According to vdW-DF-cx, the neutral Ni_Cu defect in Cu3NiMg2 (space group R-3m, rhombohedral) (24-atom supercell) has a density of states N(E) averaged over approximately EF ± 0.4 eV of 0.470 states/eV per atom. At the PBEsol level, the Pt_Ru defect in AlRu2Si (space group P4/mmm, tetragonal) (1/16 substitution) (remark: doubtful) shows a density of states N(E) averaged over approximately EF ± 0.4 eV of 0.325 states/eV per atom. According to vdW-DF2, Sn substituting for In (site 1 of 4) in Mg2In9Ga (space group P4/mmm) (5.56% Sn) has a density of states N(E) averaged over approximately EF ± 0.4 eV of 0.436 states/eV per atom. At the HSE06 level, As substituting for P (4-fold site) in Eu3Cu2Zn2P4 (space group P-3m1) (1 in 12) shows a density of states N(E) averaged over approximately EF ± 0.4 eV of 0.049 states/eV per atom, a spin polarization near the Fermi level of 89.24 %, a total spin moment ms of the cell of 63 μB and a max. atomic spin moment ms of 6.953 μB.